Computed values

- Ta₅Pt₃ (Cmmm, orthorhombic): rVV10 (remark: doubtful: it includes the strain energy of another functional's geometry) formation energy -0.41 eV per atom
- ZrTi3V2C6 (C2/m): r2SCAN+D3(BJ)-ATM+SOC (remark: doubtful: it includes the strain energy of another functional's geometry) formation energy -0.85 eV per atom
- Hf2TiMoN2 (Amm2): optB88-vdW (remark: doubtful: it includes the strain energy of another functional's geometry) formation energy -1.21 eV per atom
- TiNb₂CN₂ (I4/mmm, tetragonal): HSE06 (remark: doubtful: it includes the strain energy of another functional's geometry) formation energy -1.14 eV per atom
- TaNb₂Si₆ (C222, orthorhombic): WC (remark: doubtful: it includes the strain energy of another functional's geometry) formation energy -0.61 eV per atom
- CsKC₂ (Pnma, orthorhombic): PET-MAD-S 1.6+D3(BJ) (machine-learned potential) formation energy 0.09 eV per atom
- Ta₂SnSe₄ (Imm2, orthorhombic): r2SCAN formation energy -0.75 eV per atom
- Cs₄Sn₃PbBr₁₂ (I4/m, tetragonal): mBEEF (remark: doubtful: it includes the strain energy of another functional's geometry) formation energy -1.45 eV per atom
- In₂Al₅GaTe₂Se₂S₄ (Cm, monoclinic): PET-OMAD-S+D3(BJ) (machine-learned potential) formation energy -0.55 eV per atom
- PdNiCu₂ (R-3m, rhombohedral): r2SCAN (remark: doubtful: it includes the strain energy of another functional's geometry) formation energy 0.02 eV per atom
- BaP₃ (C2/m, monoclinic): HSE06 formation energy -0.78 eV per atom
- ZrTiN (Pmmn, orthorhombic): r2SCAN formation energy -1.36 eV per atom
- antimonselite (antimony(III) selenide): r2SCAN+D3(BJ) formation energy -0.29 eV per atom [experiment: formation enthalpy = -0.2647 eV/atom (298 K)]
- CuC₃NH₄I (P-1, triclinic), nanosheet, 1L: SOGGA (remark: doubtful: it includes the strain energy of another functional's geometry) formation energy -0.13 eV per atom
- Ba₃Au₈Sn₃ (C2/m, monoclinic): rMS-RPBEl (remark: doubtful: it includes the strain energy of another functional's geometry) formation energy -0.59 eV per atom
- Pb₂Cd₂Sn₄Te₃S₅ (Cm, monoclinic): PBEsol formation energy -0.39 eV per atom
- purple plague (AuAl2) (Fm-3m): HSE06 (remark: doubtful: it includes the strain energy of another functional's geometry) formation energy -0.46 eV per atom [experiment: formation enthalpy = -30.2 kcal/mol (298 K)]
- Ni₄In₂SnBi₅ (P-42m, tetragonal): PET-OMat-S (machine-learned potential) formation energy 0.00 eV per atom
- Ca6PdAu5 (Cmmm): LDA (remark: doubtful: it includes the strain energy of another functional's geometry) formation energy -0.76 eV per atom
- SiBiTe3 (P-31m): SevenNet-0+D3(BJ) (machine-learned potential) formation energy -0.17 eV per atom
- Cu₂HgSiSSe₃ (Cm, monoclinic): HSE06 formation energy -0.45 eV per atom
- In₂SeS (P6₃mc, hexagonal), nanosheet, 1L: rVV10 formation energy -0.47 eV per atom
- Cr₂₃C₆ (Fm-3m, cubic): PBEsol formation energy -0.14 eV per atom [experiment: formation enthalpy = -87.2 kcal/mol (298 K)]
- ScHfRuCo (P4mm): HSE06 (remark: doubtful: it includes the strain energy of another functional's geometry) formation energy -0.71 eV per atom